Computed values

With transition-state theory on r²SCAN+rVV10 (no better than guessing on published processes), we obtain for the initial uptake of MoCl5 after the inhibitor thiophene (100 Pa; a full layer wherever it stays) on bare W(110) against amorphous Si₃N₄ having 4.3 NH₂ and 4.3 NH sites per nm² (precursor gas at 10 Pa) (remark: this method missed its lab check on sticking probabilities; first steps on ideal surfaces, not a film's selectivity; one patch of a glass that a learned potential made; the limits are for a further step that takes 1 s or no time; the slab has a lower form; this approach missed its lab check on selectivity; uptake on Si3N4 may be too high; uptake on W(110) is rough) a lower bound on the base-10 logarithm of the uptake rate on W(110) relative to Si₃N₄ at 400 °C of -3.3, a lower bound on the base-10 logarithm of the uptake rate on W(110) relative to Si₃N₄ at 550 °C of -5.4, an orders of magnitude by which uptake on W(110) is faster than on Si₃N₄ at 400 °C, upper limit of 0.1 and an orders of magnitude by which uptake on W(110) is faster than on Si₃N₄ at 550 °C, upper limit of 0.5.